Calculated properties

Compound  Case  Method  Remark  μ_Na (Hirshfeld) [μB]  Total spin magnetic moment [μB]
one Na adatom on free-standing monolayer 1H-MoS2 with a 21.8° pentagon/heptagon tilt grain boundary (S-S bonded)  at the transition state for passing through  r2SCAN+rVV10  the spin state depends on the k-mesh  0.01  3
isolated Na atom on a suspended pristine GaS monolayer  where it lands  r2SCAN+rVV10  the spin state depends on the k-mesh  0.01  1